First-principles data

* H-covered Si(001)-2×1, strained by +1.5% in its plane, reaction SiH2(g) + H* → SiH3* (insertion in a surface bond) at a surface Si atom, 2.44 nm² cell: rev-vdW-DF2//r2SCAN+rVV10 (remark: not checked against measurements; a structure isn't fully relaxed) ΔE_rxn from the separated reactants to the product -2.75 eV
* the gas-phase ion-pair formation e⁻ + OsI4 → OsI3⁺ + I⁻ + e⁻: B2GP-PLYP-D3(BJ)//ωB97X-D3(BJ) (remark: not checked against measurements) thermodynamic energy threshold E_thr at 0 K 7.38 eV
* the second intermediate in the aqueous cleavage of the Si-Si bond of SiH(GeH3)2-SiH3 (a cluster model of SiGe) by OH⁻, 3 further explicit waters, etchant at 1 mol/L, associative path; at this point: with the bond broken and a new group on the center: ωB97M-V/SMD//B3LYP-D4 IAO atomic charge at the Si centre 0.73 e, IAO atomic charge on the departing Si atom -0.23 e, new-bond Si–O Wiberg index 0.75
* Mo3S4 in R-3, relaxed using the r2SCAN functional: PBEsol + Boltzmann transport with a constant mean free path (remark: not checked against measurements) transverse Lorentz-force magnetoresistance Δρ/ρ (mean over three axes, B × MFP = 100 T nm) 1.9 %, transverse Lorentz-force magnetoresistance Δρ/ρ (mean over three axes, B × MFP = 1000 T nm) 53 %, longitudinal orbital MR (three-axis average, field × mean free path = 100 T nm) 0.98 %, longitudinal orbital MR (three-axis average, field × mean free path = 1000 T nm) 23 %
* clean W(110), reaction HfCp(NMe2)3 → C11H22HfN3* + H* (by C-H scission; HfCp(NMe2)3 = (cyclopentadienyl)tris(dimethylamido)hafnium) at a full inhibitor layer of butylphosphonic acid (bound by BuPO3H2 → PC4H10O3* + ½ H2; 5.4 per nm²), less one molecule per cell,, lateral cell area 1.48 nm², under 10 Pa of gas: transition-state theory on rev-vdW-DF2//r2SCAN+rVV10 (remark: not checked against measurements; from a constrained structure, not a true saddle; the final products' energy is unknown; the reference layer relaxed to a lower form; with estimated vibrations) lg(r_net / s⁻¹) per site, competing pathways excluded, T = 150 °C -74.4, lg(r_net / s⁻¹) per site, competing pathways excluded, T = 250 °C -61.6, lg(r_net / s⁻¹) per site, competing pathways excluded, T = 350 °C -52.8
* gas-phase dissociation PMe2(NEt2)⁺ → PMe(NEt2) + CH3⁺: ωB97M-V//ωB97X-D3(BJ) (remark: not checked against measurements) ΔE_diss(0 K) 5.67 eV
* Si on Hf's site near the interface of HfO2 on Si(001), 4.1 Å into the amorphous HfO2 from interface 2, the lower (001) face of Si against HfO2, at a site bonded to 7 O, Fermi level at the VBM of Si, against Si and hcp Hf: HISS (remark: one site in one model; not converged with the cell's size; a hybrid's energy for a metal is a doubtful reference; not checked against measurements) defect formation energy in charge state 0 3.52 eV
* LiNbO3-type lithium metatantalate, Si-on-Li substitution (Si(Li)): DD-RSH-CAM E(+3/+2) - E_VBM 5.82 eV, E_CBM - E(+3/+2) 0.80 eV, E(+2/+1) - E_VBM 6.34 eV, E_CBM - E(+2/+1) 0.28 eV